Computed values

Ga2MgNi2 (#127) by DFT-r2SCAN → nearest neighbours (Ni–Ga) 2.43 Å, nearest neighbours (Mg–Ga) 2.72 Å
Co2F7Rb2Tl (#44) by r2SCAN+U → mean Bader basin volume (Rb) 24.6 Å³, mean Bader basin volume (Tl) 24.2 Å³, mean Bader basin volume (Co) 9.1 Å³, mean Bader basin volume (F) 13.7 Å³
AgCd2InSe4 (I-42m) by r2SCAN+rVV10 → electron mass (in the ab plane) 0.092 m_e, electron mass (along c) 0.085 m_e
Y3Mg3PdCu2 (P-62m) by DFT-r2SCAN → mean Bader basin volume (Y) 18.2 Å³, mean Bader basin volume (Mg) 8.7 Å³, mean Bader basin volume (Pd) 42.9 Å³, mean Bader basin volume (Cu) 35.1 Å³